Calculated properties

[r2SCAN] AgMgAs (F-43m): occupation n_4d per Ag atom = 9.9, mean energy of the filled silver 4d states measured from the Fermi level = -4.89 eV, occupation n_4s per As atom = 1.8, mean energy of the filled arsenic 4s states measured from the Fermi level = -11.43 eV, occupation n_4p per As atom = 4.8, mean energy of the filled arsenic 4p states measured from the Fermi level = -3.24 eV